With PET-MAD, on structures that it relaxed and DFT didn't, we obtain for Sc5Ge2 (111) (space group C2/c) (remark: on (111), with the saddle 0.61 eV below the gas) a dissociative adsorption barrier of gas-phase NH3 (MLIP, on MLIP-relaxed structures) of 0.00 eV.